r²SCAN with spin–orbit coupling + Boltzmann transport with a constant mean free path predicts that LiRuIn2 (space group Fm-3m) (structure optimized with r2SCAN) (remark: the same calculation in r2SCAN missed its lab check; the mean Hall coefficient's sign depends on the scattering that is assumed) has an ordinary weak-field Hall coefficient at 295 K (negative if electron-like) of -0.573 ×10⁻¹⁰ m³/C. GGA-PBEsol gives the 180° domain wall on (10-10) in R3c LiTaO3 (the X wall, at -2% biaxial strain across the polar axis) a wall width 2ξ of a tanh profile of 1.9 Å. ωB97X-D3(BJ) gives the gas-phase silyl-transfer TS leading from the reactants SnCl4 and Si2H6 to the products Sn(SiH3)Cl3 and SiH3Cl (singlet pathway) a magnitude of the imaginary frequency of 262 cm-1, a Sn-Si distance (additional bond between the two reactants) of 2.91 Å, a Sn-Si Mayer bond order (additional bond between the two reactants) of 0.29 and a total Hirshfeld charge on the first reactant's atoms of -0.20 e. r²SCAN with half a core hole predicts that an O atom (of a hydroxyl; neighbours Ga at 1.90 Å (which has 4 O), Ga at 2.03 Å (5 O); H at 0.978 Å; 0.98 Å from the defect) at interstitial H (charge +1; as a hydroxyl; nearest metals Ga at 2.3 Å, Ga at 2.4 Å, In at 2.6 Å, Ga at 3.0 Å and Ga at 3.0 Å) in a-InGaZnO4 model prepared by cooling at 3 K/ps (remark: such values missed their lab check; a learned potential made the glass) has a shift of the onset of the O K-edge absorption (relative to the same atom without the defect) of 1.75 eV and a shift of the centroid of the O K-edge absorption (relative to the same atom without the defect) of 1.35 eV.